Computed values

terminal O with a dangling bond, attached to one Si, near the interface of SiO2 on Si(001) in model 3, 5.4 Å into the amorphous SiO2 from interface 1
functional: TASK
remark: one site in one model; one charge is only metastable; the same calculation in HSE06 missed its lab check
thermodynamic charge-state transition energy (0/-1) from the top of the silicon valence band: -0.59 eV